Simulation summary

According to MACE-MPA-0 (machine-learned potential), chalcopyrite CuBS<sub>2</sub> (+1% biaxial strain in the (001) plane) has a volume of 14.4 Å³ per atom.
At the LAK level, LiFeH<sub>4</sub> in Cmmm, no. 65 shows a calculated band gap of 0.00 eV.
According to GGA-PBE, YInSc<sub>4</sub>Al<sub>2</sub>N<sub>8</sub> in Cm, no. 8 has a hole mass (harmonic mean over directions) of 2.515 m_e.
At the GGA-PBE level, LaScAl<sub>2</sub>O<sub>6</sub> in R32, no. 155 shows an energy of formation of -3.33 eV per atom.